Compound & Space group & Functional & Calculated band gap [eV] \\
\hline
orthorhombic ordered RhMo$_{0.5}$W$_{0.5}$O$_{5}$ & Pmm2 & AM05 & 0.0 \\